Calculated properties

crystal	symmetry	case	functional	remark	formation energy per atom [eV/atom]
Mg1 Se3 Zn2	P3m1	-	DFT (LDA)	-	-0.79
Al2 As1 P1	R3m	-	DFT (PBEsol)	-	-0.50
Mg2 S1 Se1	P3m1	-	TPSS	-	-1.42
Al10 Ta1 W1	P312	-	PET-OMat-S (machine-learned potential)	-	-0.16
Cs2 I6 Pb1 Sn1	P4/mmm	-	PET-MAD-S 1.6 (machine-learned potential)	-	-1.26
ThAu2Ge2	P4/nmm	-	DFT (PBEsol)	-	-0.52
MoWS2Te2	-	sheet	PET-OMAD-S (machine-learned potential)	-	-0.47
InGaPAs	P-4m2	-	PET-MAD-S 1.6 (machine-learned potential)	-	-0.40
Pd6Ge2Si	P-6	-	DFT (r2SCAN)	-	-0.58
Cs2HgS2	Pbam	-	DFT (PBEsol)	-	-0.88
Na2HgSiO4	C2221	-	LAK	doubtful: it includes the strain energy of another functional's geometry	-1.99
trigonal Cs3Sb2Br9	P-3m1	-	DFT (PBE)	-	-1.30
Pb7 S4 Se3	R-3m	14% unlike-species pairs, R-3m ordering	AM05	-	-0.52
Cu1 O2 Zn1	Pmma	-	DFT (LDA)	-	-0.86
Fe3Cu3Sn2	P-6m2	-	DFT (r2SCAN)	doubtful: it includes the strain energy of another functional's geometry	0.11
As2 F1 Mg2 Mo1	P-6m2	-	DFT (PBE)	-	-0.88